Calculated properties

| Compound | Space group | Functional | Surface energy [J/m²] |
|---|---|---|---|
| orthorhombic Pb4Sn2TaAsO13 (100) | #31 | r2SCAN | 0.90 |